A defect pair of Fe on the Ga site and Hf on the Ga site in monoclinic Ga2O3 (lowest-energy configuration for each charge state) was studied in HSE06 (remark: the supercell may bias an open shell's anisotropy; not checked against measurements), where its defect level E(+1/0) − E_v, hydrostatic strain with ΔV/V₀ = -1.5% equals 3.234 eV, its defect level E(+1/0) − E_v, hydrostatic strain with ΔV/V₀ = +1.5% equals 3.138 eV, its thermodynamic transition level ε(+1/0) relative to the valence band maximum under -2% biaxial strain in the (001) plane equals 3.229 eV, its thermodynamic transition level ε(+1/0) relative to the valence band maximum under +2% biaxial strain in the (001) plane equals 3.014 eV, its (+1/0) charge transition level above the VBM at -1% strain under uniaxial stress along [100] equals 3.197 eV and its (+1/0) charge transition level above the VBM at +1% strain under uniaxial stress along [100] equals 3.173 eV.
A defect pair of Ga on a lattice site and N on a lattice site in diamond-cubic Ge (lowest-energy configuration for each charge state) was studied in HSE06, where its defect level E(0/-1) − E_v, hydrostatic strain with ΔV/V₀ = -1.5% equals 0.566 eV, its defect level E(0/-1) − E_v, hydrostatic strain with ΔV/V₀ = +1.5% equals 0.510 eV, its charge transition level ε(0/-1) relative to the VBM at -2% biaxial strain in the (001) plane, most favorable defect orientation equals 0.472 eV, its charge transition level ε(0/-1) relative to the VBM at +2% biaxial strain in the (001) plane, most favorable defect orientation equals 0.301 eV, its thermodynamic transition level (0/-1) relative to the valence band maximum, uniaxial stress along [110] giving -1% strain, energetically preferred orientation equals 0.472 eV and its thermodynamic transition level (0/-1) relative to the valence band maximum, uniaxial stress along [110] giving +1% strain, energetically preferred orientation equals 0.471 eV.
Within HSE06, a defect pair of In on a lattice site and Te on a lattice site in diamond cubic Si (#227) (lowest-energy configuration for each charge state) is found to have a defect level E(+1/0) − E_v, hydrostatic strain with ΔV/V₀ = -1.5% of 1.042 eV, a defect level E(+1/0) − E_v, hydrostatic strain with ΔV/V₀ = +1.5% of 1.070 eV, a thermodynamic transition level (+1/0) relative to the valence band maximum, uniaxial stress along [110] giving -1% strain, energetically preferred orientation of 0.959 eV and a thermodynamic transition level (+1/0) relative to the valence band maximum, uniaxial stress along [110] giving +1% strain, energetically preferred orientation of 0.992 eV.
A defect pair of Ca on the Al site and Si on the Al site in wurtzite AlN (#186) (lowest-energy configuration for each charge state) was studied in HSE06 (remark: not checked against measurements), where its defect level E(+1/0) − E_v, hydrostatic strain with ΔV/V₀ = -1.5% equals 0.677 eV, its defect level E(+1/0) − E_v, hydrostatic strain with ΔV/V₀ = +1.5% equals 0.669 eV, its thermodynamic transition level ε(+1/0) relative to the valence band maximum under -2% biaxial strain in the (001) plane equals 0.881 eV, its thermodynamic transition level ε(+1/0) relative to the valence band maximum under +2% biaxial strain in the (001) plane equals 0.461 eV, its thermodynamic transition level (+1/0) relative to the valence band maximum, uniaxial stress along [100] giving -1% strain, energetically preferred orientation equals 0.716 eV and its thermodynamic transition level (+1/0) relative to the valence band maximum, uniaxial stress along [100] giving +1% strain, energetically preferred orientation equals 0.635 eV.